DFT results

LiAuCl2 [#38] was studied in revPBE, where its atomic volume equals 23.3 Å^3/atom.
ZrTi2Mo2N5 [#12] was studied in DFT-r2SCAN, where its atomic volume equals 10.4 Å^3/atom.
Within DFT-PBE, MgMnZnN3 [#9] (biaxial ε∥ = -1.2%, (100) plane) is found to have an atomic volume of 11.6 Å^3/atom.
Ge3SiO8 [Cmmm] (+1% biaxial strain in the (001) plane) was studied in PET-OMAD-S (machine-learned potential), where its atomic volume equals 9.1 Å^3/atom.
orthorhombic zinc silicon nitride was studied in MACE-MPA-0 (machine-learned potential), where its atomic volume equals 10.6 Å^3/atom.
Within rev-vdW-DF2, ordered NbS1.25Se0.75 [#156] (biaxial ε∥ = +3%, (0001) plane) is found to have an atomic volume of 21.4 Å^3/atom.
Within SevenNet-0 (machine-learned potential), Co5Pd [#155] is found to have an atomic volume of 11.8 Å^3/atom.
Within DFT-PBEsol, WTi3Si2Ge2 [#6] is found to have an atomic volume of 15.1 Å^3/atom.